Crystal, Space group, Theory, Principal component of the electric field gradient at the copper site [×10²¹ V/m²], ηQ(Cu), abs(CQ) for Cu [MHz], Highest Cu NQR frequency [MHz], Principal component of the electric field gradient at the selenium site [×10²¹ V/m²], ηQ(Se)
orthorhombic CuSeF, No. 31, r2SCAN meta-GGA, 1.32, 0.95, 7.02, 4.01, -29.6, 0.48